First-principles data

compound, system, functional, remark, initial-state ΔBE(O 1s) vs. the O mean in the defect-free film [eV], "O 1s binding energy shift without final-state effects, relative to the same atom in the absence of the defect [eV]"
low-density a-InGaZnO4 model with ρ = 4.75 g·cm⁻³, "O atom (bonded to 1 In, 1 Ga and 1 Zn; 3.09 Å from the defect) at interstitial H (charge -1; as H on metal; nearest metals Ga at 1.6 Å, In at 2.6 Å, Zn at 2.7 Å, In at 3.4 Å and Ga at 3.6 Å)", DFT (r2SCAN), "not checked against measurements; a learned potential made the glass; usually not the lowest form at this charge; without the cell's charged background, about 0.2 eV higher per unit of positive charge; with the core hole its sign may differ", -0.25, -0.11